r2SCAN+rVV10 gives AsCaClSr (R3̄m) a crystallographic density D_x of 3.49 g/cm³, an energy relative to competing phases of 30 meV per atom and an atomization energy per atom of 4.09 eV atom⁻¹.
r2SCANh predicts that CaMn₂Sb₂ (P4₂mc) has a total magnetic moment per atom of 0.00 Bohr magnetons per atom.
hybrid DFT (HSE06) predicts that PbFCl-type yttrium oxide chloride has a calculated electronic band gap of 6.49 eV.
DFT (r2SCAN) predicts that β-chromic phosphate has a crystallographic density D_x of 3.95 g/cm³, an energy relative to competing phases of -31 meV per atom and an atomization energy per atom of 5.46 eV atom⁻¹.
r2SCAN+rVV10 predicts that Cd₃Cs₅Tl₁₀ (Amm2) has a total magnetic moment per atom of 0.00 Bohr magnetons per atom.
r2SCAN+rVV10 predicts that AsCl₅Cs₂ (Cmcm) has a total magnetic moment per atom of 0.00 Bohr magnetons per atom.
DFT (PBE) predicts that shandite Co₃In₂S₂ has a total magnetic moment per atom of 0.07 Bohr magnetons per atom.
r2SCAN+U, by a search for non-collinear orders predicts that spinel ZFO has a total magnetic moment allowing for noncollinear order of 0.00 μB per formula unit.